First-principles data

Compound; Symmetry; Method; Remark; Mixing energy relative to Ti4SiN2 and Ti4SiC2 in the Cmcm structure [meV per atom]
Ti4SiCN; Cmc21; vdW-DF3-opt2; doubtful: it includes the strain energy of another functional's geometry; -14.37